- MgLaAgSn₂ [I4̄m2]: r²SCAN density 6.615 g/cm³, mean distance to the nearest neighbour 2.959 Å, lattice constant a 4.541 Å, lattice constant c 12.38 Å, mean distance from the Sn site to its 5 nearest neighbours 2.826 Å
- V₂AlB₂ [Cmmm]: GGA-PBEsol density 4.967 g/cm³, mean distance to the nearest neighbour 2.052 Å, lattice constant a 2.979 Å, lattice constant b 11.10 Å, lattice constant c 3.042 Å, mean distance from the V site to its 6 nearest neighbours 2.227 Å
- MnCo₃Pt₂Ni₂ [P4̄m2], pressure: 16 GPa: r²SCAN change in volume -6.343 %
- CeIrSn₃ [I4mm]: GGA-PBEsol volume 24.3 Å³/atom
- Cs2TlAlCl6 [Fm-3m]: HSE volume 31.9 Å³/atom
- IrCu₅ [R32]: optB88-vdW (remark: doubtful: it includes the strain energy of another functional's geometry) formation energy 0.08 eV/atom
- Ta₃Zr₂Fe₂ [C2/m], (001) in-plane biaxial strain of -1.2%: HSE volume 17.2 Å³/atom
- Ra₂Sr₂SiGe [P4̄m2]: GGA-PBEsol formation energy -0.30 eV/atom
- Hf₆VSb₂ [P6̄2m], pressure: 3 GPa: BEEF-vdW volume 20.8 Å³/atom
- LiSr₂AgP₂ [P6̄m2]: GGA-PBEsol hole mass (harmonic mean over directions) 0.137 m_e, shear modulus (Hill average) 39.64 GPa, Young's modulus (Hill average) 96.25 GPa, elastic constant C11 129.8 GPa, elastic constant C12 36.82 GPa
- CuAgC₄N₆ [Amm2]: GGA-PBEsol volume 14.1 Å³/atom
- Cd₂Mg₅S₇ [R3m]: GGA-PBEsol volume 23.2 Å³/atom